Simulation summary

AlScY2O6 (P-6m2), +0.5% biaxial strain in the (0001) plane by r2SCAN -> lowest optical phonon at the zone centre (negative if imaginary) 105.7 cm⁻¹